First-principles data

One Ne atom in non-crystalline InGaZnO4 (most favorable site in one cell, center to nearest glass atom 2.15 Å before insertion, shortest contact after insertion 2.40 Å for Ne–O) was studied in r2SCAN on r2SCAN+rVV10 geometries (remark: not checked against measurements; a learned potential made the glass), where its ΔE_sol (free gas → dissolved state, negative if exothermic) equals 0.72 eV.
One NO molecule in amorphous SiO2 with one OH group to six Si (modelled as Si36O75H6) (at one cell's lowest site, centred 3.14 Å from the nearest atom of the undisturbed glass, closest contact N to H 2.10 Å) was studied in rev-vdW-DF2 on r2SCAN+rVV10 geometries (remark: not checked against measurements; the glass is a bond-switching model; the search can miss sites where the gas takes an electron or reacts), where its ΔE_sol (free gas → dissolved state, negative if exothermic) equals -0.36 eV.
Within optB86b-vdW on r2SCAN geometries, substitutional sodium in Au in Fm-3m (remark: not checked against measurements) is found to have a Na defect formation energy (reference: elemental bulk Na) of -0.73 eV.
Zirconium incorporated on the tantalum sublattice in AlTa2C in P6_3/mmc was studied in PBEsol on r2SCAN geometries (remark: not checked against measurements), where its solution energy of Zr relative to bulk Zr and bulk Ta equals -0.38 eV.
Manganese incorporated on the molybdenum sublattice in AlMo3 in Pm-3n (Δμ_i ≤ 0 and vacancy E_f ≥ 0 as the only bounds on the rich limits, no limits from other compounds) was studied in PBEsol on r2SCAN geometries (remark: not checked against measurements), where its defect formation energy of dissolved Mn, Mo-rich chemical potentials, bulk Mn reference equals 0.61 eV and its defect formation energy of dissolved Mn, Al-rich chemical potentials, bulk Mn reference equals 0.29 eV.
One Xe atom in amorphous GeSe2 (at one cell's lowest site, centred 3.24 Å from the nearest atom of the undisturbed glass, closest contact Xe to Se 3.78 Å) was studied in r2SCAN+rVV10 (remark: not checked against measurements; a learned potential made the glass), where its ΔE_sol (free gas → dissolved state, negative if exothermic) equals -0.17 eV and its ΔZPE of dissolution equals 0.01 eV.
Nickel incorporated on the aluminum sublattice in Al2Pt in Fm-3m (Δμ_i ≤ 0 and vacancy E_f ≥ 0 as the only bounds on the rich limits, no limits from other compounds) was studied in optB86b-vdW on r2SCAN geometries (remark: not checked against measurements), where its defect formation energy of dissolved Ni, Pt-rich chemical potentials, bulk Ni reference equals 0.07 eV and its defect formation energy of dissolved Ni, Al-rich chemical potentials, bulk Ni reference equals 1.39 eV.
A fluorine interstitial defect in W2C in P-31m (lowest-energy site, F coordinated by 8 C and 6 W, relative to gas-phase F2) was studied in PBEsol on rescaled r2SCAN geometries (remark: not checked against measurements), where its solution energy E_sol excluding zero-point energy equals 0.42 eV and its impurity solution energy after r2SCAN zero-point correction equals 0.42 eV.
Magnesium incorporated on the nickel sublattice in Al3Ni2 in P-3m1 (Δμ_i ≤ 0 and vacancy E_f ≥ 0 as the only bounds on the rich limits, no limits from other compounds) was studied in DFT-r2SCAN (remark: not checked against measurements), where its defect formation energy of dissolved Mg, Ni-rich chemical potentials, bulk Mg reference equals 2.71 eV and its defect formation energy of dissolved Mg, Al-rich chemical potentials, bulk Mg reference equals 1.11 eV.
titanium interstitial in amorphous In2O3 (net charge +4, Fermi energy at midgap, cell average over ground-state sites) was studied in HSE06 on r2SCAN geometries (remark: not checked against measurements; a learned potential made the glass), where its solution energy relative to an isolated Ti atom equals -14.69 eV.
Within DD-PBE0 on r2SCAN geometries, rhodium interstitial in amorphous GeO2 (net charge +1, Fermi energy at midgap, cell average over ground-state sites) (remark: not checked against measurements; a learned potential made the glass; this method may prefer other sites) is found to have a solution energy relative to an isolated Rh atom of -3.39 eV.
an extra Co atom in organosilicate glass (SiCOH) with one methyl group to three Si (net charge +2, Fermi energy at midgap, cell average over ground-state sites) was studied in DFT-r2SCAN (remark: not checked against measurements; the glass is a bond-switching model), where its formation energy in the Co-rich limit (bulk Co reference) equals 4.44 eV and its solution energy relative to an isolated Co atom equals -0.18 eV.
an extra Rh atom in amorphous GeS2 (charge +1, Fermi level at mid-gap, mean over cells' lowest sites) was studied in PBEsol on r2SCAN geometries (remark: not checked against measurements; a learned potential made the glass; the guest binds to a flaw of the glass in some cells; the glass settled further in some cells), where its formation energy in the Rh-rich limit (bulk Rh reference) equals 0.01 eV and its solution energy relative to an isolated Rh atom equals -6.67 eV.
Within r2SCAN+rVV10 on r2SCAN geometries, lanthanum interstitial in amorphous Y2O3 (net charge +3, Fermi energy at midgap, cell average over ground-state sites) (remark: not checked against measurements; a learned potential made the glass; the glass settled further in some cells) is found to have a formation energy in the La-rich limit (bulk La reference) of -5.73 eV and a solution energy relative to an isolated La atom of -9.95 eV.
Within RPBE on r2SCAN geometries, Ca on Mo's site in Mo3Si in Pm-3n (rich limits set by the pure elements or spontaneous vacancies, ignoring other compounds) (remark: not checked against measurements) is found to have a defect formation energy of dissolved Ca, Mo-rich chemical potentials, bulk Ca reference of 2.93 eV and a defect formation energy of dissolved Ca, Si-rich chemical potentials, bulk Ca reference of 2.53 eV.
Ruthenium incorporated on the nitrogen sublattice in Ta4N5 in I4/m (most stable of the symmetry-inequivalent sites, chemical-potential limits from the pure elements or the onset of spontaneous vacancies, other compounds neglected) was studied in DFT-r2SCAN (remark: not checked against measurements), where its defect formation energy of dissolved Ru, Ta-rich chemical potentials, bulk Ru reference equals 1.80 eV and its defect formation energy of dissolved Ru, N-rich chemical potentials, bulk Ru reference equals 3.37 eV.